According to r²SCAN with a full core hole, an O atom (neighbours Zn at 1.89 Å (which has 4 O), Zn at 2.03 Å (4 O), Zn at 2.04 Å (3 O), In at 2.45 Å (6 O); 2.59 Å from the defect) at an O vacancy (charge 0; the missing O was bonded to 1 In and 3 Zn; nearest metals Zn at 1.6 Å, Zn at 1.8 Å, In at 1.9 Å, Zn at 2.5 Å and Ga at 3.3 Å) in amorphous InGaZnO4 (1 eV broadening, energy scale calibrated to ZnO's measured peak) (remark: such values missed their lab check; a learned potential made the glass) has an onset of the O K-edge absorption (where the cross-section reaches 0.25 Mb) of 531.40 eV, a centroid of the O K-edge absorption (over 528 to 548 eV) of 538.39 eV, a peak energy of the O K-edge absorption (1st of 2 peaks) of 533.2 eV and a peak energy of the O K-edge absorption (2nd of 2 peaks) of 537.2 eV.